{"compound": "Ti at the Σ9 (114)[1-10] symmetric tilt boundary in body-centred cubic W", "system": "substituted for W, areal solute concentration 1.17 atoms/nm²", "method": "r²SCAN", "shortest Ti-W contact [Å]": 2.71, "Bader charge on the titanium solute [e]": 1.39, "normal expansion relative to the clean grain boundary [Å]": 0.01}